Simulation summary

amorphous multicomponent oxide with In, Ga and Zn cations in a mole ratio of 4:1:1, O atom (bonded to 1 In and 3 Zn; 3.38 Å from the defect) at an O vacancy holding one H (charge -1; as H on metal; the missing O was bonded to 1 In and 2 Ga; nearest metals Zn at 1.7 Å, In at 1.8 Å, In at 2.3 Å, In at 2.4 Å and Ga at 3.5 Å)
functional: r2SCAN meta-GGA
remark: such values missed their lab check; a learned potential made the glass; metals trap two of the electrons, and in HSE06 such forms are almost never as stable as charge +1
quadrupole coupling C_Q of ¹⁷O: 1.21 MHz
field-gradient asymmetry η: 0.86

(001)Si/Si4O5N2 structure, O atom (bonded to 2 Si at 1.61 to 1.65 Å with an angle of 140°; 3.2 Å from the defect's centre; 0.5 Å into the amorphous Si4O5N2 from the interface) at interstitial H (charge -1; 0.7 Å into the Si from the interface) in a stack
functional: HSE06 hybrid DFT
remark: one small model of the interface
intrinsic-atomic-orbital (IAO) charge of O (ground state): -0.89 e

thermal ALD of RuSi on Ru/Si-terminated CsCl-type RuSi(110) from RuF5, then SiH3Cl, doses: 10 Pa for 2 s then 100 Pa for 10 s, with 5 s purges
functional: a mean-field microkinetic model on rev-vdW-DF2 (worse than guessing on published processes)
remark: this model missed its lab check; some by-products' volatility is assumed; saturation is unsure, as dense layers rebuild the surface; by-products leave only because the model's crowding weakens their binding; a dose's limit may be the assumed depth at some temperatures
lowest temperature of the ALD window (scanned from 50 to 400 °C): 325 °C
highest temperature of the ALD window (scanned from 50 to 400 °C): 325 °C

amorphous multicomponent oxide with In, Ga and Zn cations in a mole ratio of 4:2:3, Ga atom (with a share of the trapped electrons; neighbours O at 1.88, 1.93 and 1.94 Å; nearest metal Zn at 2.46 Å; 3.49 Å from the defect) at interstitial H (charge -1; as a hydroxyl; nearest metals In at 2.3 Å, In at 2.5 Å, Zn at 2.5 Å, In at 2.6 Å and In at 2.8 Å)
functional: HSE06 on r²SCAN geometries
remark: such values missed their lab check; a learned potential made the glass; metals trap two of the electrons, and in HSE06 such forms are almost never as stable as charge +1
quadrupole coupling C_Q of ⁷¹Ga: -29.6 MHz
field-gradient asymmetry η: 0.23